{"compound": "YAlN2(11-20) surface", "space_group": "P3m1", "system": "thickness t = 8.6 Å", "method": "PBEsol", "average nearest-neighbor distance ⟨d_NN⟩ [Å]": 1.980, "film thickness (nucleus to nucleus) [Å]": 7.625, "shortest interatomic distance [Å]": 1.797}
{"compound": "sphalerite zinc telluride(110) surface", "system": "thickness t = 10.9 Å", "method": "LDA", "E_surf [J m-2]": 0.48, "measured": "surface energy = 0.56 J/m² ((110) face, fracture energy, fracture experiments)"}
{"compound": "MgCuAs", "space_group": "P4/nmm", "system": "(001) surface, 6.3 Å film", "method": "LDA", "calculated band gap E_g [eV]": 0.00}
{"compound": "Cu2NiSn", "space_group": "Cmcm", "system": "(001) surface, 6.5 Å film", "method": "r²SCAN", "remark": "doubtful", "near-Fermi-level density of states (DOS, window half-width ≈ 0.2 eV) [states/eV per atom]": 0.577}
{"compound": "SrGaAl2Si", "space_group": "P-3m1", "system": "In substituting for Ga, 1 in 8", "method": "r²SCAN", "near-Fermi-level density of states (DOS, window half-width ≈ 0.4 eV) [states/eV per atom]": 0.288}
{"compound": "YTaO4", "space_group": "I-4m2", "system": "(100) surface, 8.0 Å film", "method": "MS2", "remark": "doubtful: it includes the strain energy of another functional's geometry", "E_surf [J m-2]": 0.68}
{"compound": "PbSnO2", "space_group": "P4mm", "system": "2D sheet, 3L", "method": "rev-vdW-DF2", "remark": "doubtful: the gap is so narrow that the bands may be crossed or inverted", "calculated band gap E_g [eV]": 0.04}
{"compound": "Al2CS", "space_group": "R3m", "method": "LDA", "calculated maximum bandgap in the neighbourhood of the Fermi energy [eV]": 0.815, "calculated energy separation between the highest filled and lowest empty states [eV]": 0.815}